amorphous InGaZnO4 of low density (5.53 g/cm³), Ga atom (bonded to 4 O at 1.81 to 1.87 Å), defect-free, quenched sample 3 / r²SCAN with semicore states (remark: such values missed their lab check; a learned potential made the glass) / ⁷¹Ga quadrupolar coupling constant C_Q: 18.7 MHz
non-crystalline In–Ga–Zn oxide with [In]:[Ga]:[Zn] = 1:3:6, Ga atom (bonded to 5 O; 3.40 Å from the defect) at interstitial H (charge -1; as H on metal; nearest metals Zn at 1.6 Å, Ga at 2.4 Å, Zn at 2.8 Å, Zn at 2.9 Å and Zn at 3.0 Å) / HSE06 on r²SCAN geometries (remark: such values missed their lab check; a learned potential made the glass; usually not the lowest form at this charge) / ⁷¹Ga quadrupolar coupling constant C_Q: 19.3 MHz
non-crystalline In–Ga–Zn oxide with [In]:[Ga]:[Zn] = 1:4:1, Ga atom (bonded to 5 O at 1.85 to 2.08 Å), sample 1, generated by quenching, no defect introduced / LAK on r²SCAN geometries (remark: such values missed their lab check; a learned potential made the glass) / ⁷¹Ga quadrupolar coupling constant C_Q: -12.9 MHz
amorphous In-Ga oxide (In:Ga = 1:5), Ga atom (bonded to 4 O; 2.38 Å from the defect) at interstitial H (charge -1; as H on metal; nearest metals Ga at 1.6 Å, Ga at 2.0 Å, Ga at 2.4 Å, In at 3.1 Å and Ga at 3.2 Å) / HSE06 on r²SCAN geometries (remark: such values missed their lab check; a learned potential made the glass; usually not the lowest form at this charge; the sign means little, as η is near 1) / ⁷¹Ga quadrupolar coupling constant C_Q: 18.7 MHz
Ga$_2$O$_3$ (amorphous), Ga atom (bonded to 4 O; 3.77 Å from the defect) at an O vacancy holding one H (charge -1; as H on metal; the missing O was bonded to 3 Ga; nearest metals Ga at 1.1 Å, Ga at 1.6 Å, Ga at 2.5 Å, Ga at 3.1 Å and Ga at 3.4 Å) / HSE06 on r²SCAN geometries (remark: such values missed their lab check; a learned potential made the glass; metals trap two of the electrons, and in HSE06 such forms are almost never as stable as charge +1) / ⁷¹Ga quadrupolar coupling constant C_Q: -17.5 MHz
non-crystalline In–Ga–Zn oxide with [In]:[Ga]:[Zn] = 3:1:2, Ga atom (bonded to 5 O; 3.14 Å from the defect) at interstitial H (charge -1; as H on metal; nearest metals Zn at 1.6 Å, Zn at 1.7 Å, Ga at 3.1 Å, In at 3.3 Å and In at 3.3 Å) / DFT-r2SCAN (remark: such values missed their lab check; a learned potential made the glass; usually not the lowest form at this charge) / ⁷¹Ga quadrupolar coupling constant C_Q: -22.7 MHz / asymmetry η$_Q$ of the quadrupole coupling tensor: 0.89
non-crystalline In–Ga–Zn oxide with [In]:[Ga]:[Zn] = 2:3:1, Ga atom (bonded to 4 O; 3.01 Å from the defect) at an O vacancy holding two H (charge +2; as one H on metal and a hydroxyl; the missing O was bonded to 2 In, 1 Ga and 1 Zn; nearest metals Ga at 1.8 Å, In at 2.2 Å, Zn at 2.5 Å, In at 2.5 Å and In at 3.6 Å) / LAK on r²SCAN geometries (remark: such values missed their lab check; a learned potential made the glass; the sign means little, as η is near 1) / ⁷¹Ga quadrupolar coupling constant C_Q: 10.9 MHz
non-crystalline In–Ga–Zn oxide with [In]:[Ga]:[Zn] = 1:2:1, Ga atom (bonded to 5 O at 1.83 to 2.08 Å), sample 1, generated by quenching, no defect introduced / DFT-r2SCAN (remark: such values missed their lab check; a learned potential made the glass) / ⁷¹Ga quadrupolar coupling constant C_Q: -17.7 MHz / asymmetry η$_Q$ of the quadrupole coupling tensor: 0.62
non-crystalline In–Ga–Zn oxide with [In]:[Ga]:[Zn] = 4:2:3, Ga atom (bonded to 4 O; 3.83 Å from the defect) at an O vacancy (charge 0; the missing O was bonded to 2 In and 2 Ga; nearest metals Ga at 1.5 Å, Ga at 1.9 Å, In at 2.4 Å, In at 2.5 Å and Zn at 3.5 Å) / DFT-r2SCAN (remark: such values missed their lab check; a learned potential made the glass; it may ionize in a larger cell) / ⁷¹Ga quadrupolar coupling constant C_Q: -7.2 MHz / asymmetry η$_Q$ of the quadrupole coupling tensor: 0.70
amorphous In-Ga-O with In:Ga = 1:1, Ga atom (bonded to 4 O; 3.74 Å from the defect) at an O vacancy holding one H (charge +1; as H on metal; the missing O was bonded to 4 In; nearest metals In at 2.2 Å, In at 2.3 Å, In at 2.4 Å, In at 2.5 Å and In at 3.7 Å) / LAK on r²SCAN geometries (remark: such values missed their lab check; a learned potential made the glass) / ⁷¹Ga quadrupolar coupling constant C_Q: -9.3 MHz
amorphous In-Ga-Zn oxide (In:Ga:Zn = 5:1:3), Ga atom (bonded to 4 O; 2.97 Å from the defect) at interstitial H (charge -1; as H on metal; nearest metals Zn at 1.6 Å, Zn at 1.7 Å, Zn at 2.9 Å, In at 2.9 Å and Ga at 3.0 Å) / HSE06 on r²SCAN geometries (remark: such values missed their lab check; a learned potential made the glass; usually not the lowest form at this charge) / ⁷¹Ga quadrupolar coupling constant C_Q: 16.1 MHz
non-crystalline In–Ga–Zn oxide with [In]:[Ga]:[Zn] = 4:1:1, Ga atom (bonded to 4 O; 3.38 Å from the defect) at interstitial H (charge -1; as H on metal; nearest metals In at 1.7 Å, In at 2.1 Å, In at 3.1 Å, Ga at 3.2 Å and Ga at 3.4 Å) / LAK on r²SCAN geometries (remark: such values missed their lab check; a learned potential made the glass; usually not the lowest form at this charge) / ⁷¹Ga quadrupolar coupling constant C_Q: 14.9 MHz
non-crystalline In–Ga–Zn oxide with [In]:[Ga]:[Zn] = 10:1:1, Ga atom (bonded to 4 O; 3.92 Å from the defect) at an O vacancy holding one H (charge +1; as H on metal; the missing O was bonded to 3 In; nearest metals In at 2.1 Å, In at 2.2 Å, In at 2.3 Å, In at 3.5 Å and In at 3.8 Å) / HSE06 on r²SCAN geometries (remark: such values missed their lab check; a learned potential made the glass) / ⁷¹Ga quadrupolar coupling constant C_Q: 16.9 MHz
non-crystalline In–Ga–Zn oxide with [In]:[Ga]:[Zn] = 1:3:2, Ga atom (bonded to 4 O; 3.98 Å from the defect) at an O vacancy holding two H (charge +2; as one H on metal and a hydroxyl; the missing O was bonded to 2 Ga and 1 Zn; nearest metals Ga at 1.7 Å, Zn at 1.9 Å, Ga at 2.5 Å, Ga at 3.1 Å and In at 3.5 Å) / DFT-r2SCAN (remark: such values missed their lab check; a learned potential made the glass) / ⁷¹Ga quadrupolar coupling constant C_Q: 9.3 MHz / asymmetry η$_Q$ of the quadrupole coupling tensor: 0.56
non-crystalline In–Ga–Zn oxide with [In]:[Ga]:[Zn] = 2:2:1, Ga atom (bonded to 5 O at 1.88 to 1.98 Å), sample 3, generated by quenching, no defect introduced / r²SCAN with semicore states (remark: such values missed their lab check; a learned potential made the glass) / ⁷¹Ga quadrupolar coupling constant C_Q: -8.7 MHz